{"compound": "amorphous SiO2 with 4.1 OH per nm²", "system": "RuO4 adsorbed on a full inhibitor layer of 1,2,4-triazole (bound by triazole + OH* → C2H2N3* + H2O; 3.4 per nm²), less one molecule per cell,, 1.45 nm² cell, gas at 10 Pa", "method": "transition-state theory on rev-vdW-DF2//r2SCAN+rVV10", "remark": "not checked against measurements; one patch of a glass that a learned potential made; the slab has a lower form; with estimated vibrations", "log10 of the equilibrium fractional coverage by the intact molecule at 250 °C, ignoring reactions": -8.4}
{"compound": "β-Si3N4(0001) with 6.0 OH/nm² and 6.0 NH/nm²", "system": "HfI4 adsorbed, surface cell area 1.50 nm², p = 10 Pa", "method": "transition-state theory on rev-vdW-DF2//r2SCAN+rVV10", "remark": "not checked against measurements; includes a surface proton's move; the slab has a lower form", "log10 of the equilibrium fractional coverage by the intact molecule at 250 °C, ignoring reactions": -3.2}
{"compound": "bare Cu(100) surface", "system": "tetrakis(ethylmethylamido)hafnium adsorbed, surface cell area 1.01 nm², p = 10 Pa", "method": "transition-state theory on r2SCAN+rVV10", "remark": "crowded by its periodic images", "log10 of the equilibrium fractional coverage by the intact molecule at 250 °C, ignoring reactions": 0.0}
{"compound": "amorphous HfO2 with 6.7 OH per nm²", "system": "H2O adsorbed on a full inhibitor layer of (dimethylamino)trimethylsilane (bound by SiMe3(NMe2) + H* → SiC3H9* + C2H7N; 2.5 per nm²), 1.19 nm² cell, gas at 10 Pa", "method": "transition-state theory on HSE06-D3(BJ)//r2SCAN+rVV10", "remark": "r2SCAN+rVV10 missed its lab check on layers' densities and losses; one patch of a glass that a learned potential made", "log10 of the equilibrium fractional coverage by the intact molecule at 250 °C, ignoring reactions": -4.3}
{"compound": "amorphous Al2O3 with 7.2 OH/nm²", "system": "trimethylgallium adsorbed on a full inhibitor layer of aniline (bound by aniline + OH* → C6H6N* + H2O; 4.5 per nm²), surface cell area 1.11 nm², p = 10 Pa", "method": "transition-state theory on r2SCAN+rVV10", "remark": "not checked against measurements; one patch of a glass that a learned potential made; the slab has a lower form; with estimated vibrations", "log10 of the equilibrium fractional coverage by the intact molecule at 250 °C, ignoring reactions": -8.8}
{"compound": "bare Mo(110)", "system": "(diisopropylamino)silane adsorbed on a full inhibitor layer of aniline (bound by aniline → C6H6N* + ½ H2; 2.6 per nm²), 1.54 nm² cell, gas at 10 Pa", "method": "transition-state theory on rev-vdW-DF2//r2SCAN+rVV10", "remark": "not checked against measurements; with estimated vibrations", "log10 of the equilibrium fractional coverage by the intact molecule at 250 °C, ignoring reactions": -9.3}
{"compound": "bare Ru(0001) surface", "system": "tetrakis(dimethylamido)hafnium adsorbed on a full inhibitor layer of hexafluoroacetylacetone (enol) (bound by Hhfac → C5HO2F6* + ½ H2; 2.5 per nm²), surface cell area 1.57 nm², p = 10 Pa", "method": "transition-state theory on rev-vdW-DF2//r2SCAN+rVV10", "remark": "not checked against measurements; with estimated vibrations", "log10 of the equilibrium fractional coverage by the intact molecule at 250 °C, ignoring reactions": -9.1}
{"compound": "bare W(110) surface", "system": "tetrakis(dimethylamido)hafnium adsorbed on a full inhibitor layer of pyridine (bound by pyridine → C5H4N* + ½ H2; 4.7 per nm²), surface cell area 1.48 nm², p = 10 Pa", "method": "transition-state theory on r2SCAN+rVV10", "remark": "not checked against measurements; with estimated vibrations", "log10 of the equilibrium fractional coverage by the intact molecule at 250 °C, ignoring reactions": -9.5}
{"compound": "clean TiN (100) facet", "system": "bis(ethylbenzene)molybdenum adsorbed on a full inhibitor layer of trimethoxy(propyl)silane (bound by Si(nPr)(OMe)3 → SiC5H13O2* + CH3O*; 1.7 per nm²), less one molecule per cell,, surface cell area 1.78 nm², p = 10 Pa", "method": "transition-state theory on r2SCAN+rVV10", "remark": "not checked against measurements; its electronic state is in doubt; with estimated vibrations", "log10 of the equilibrium fractional coverage by the intact molecule at 250 °C, ignoring reactions": -5.9}
{"compound": "w-CoO(0001) with a bridging OH density of 5.7 × 10¹⁴ cm⁻² (Co native oxide model)", "system": "(dimethylamino)trimethylsilane adsorbed, surface cell area 1.40 nm², p = 10 Pa", "method": "transition-state theory on r2SCAN+rVV10", "remark": "not checked against measurements", "log10 of the equilibrium fractional coverage by the intact molecule at 250 °C, ignoring reactions": -6.5}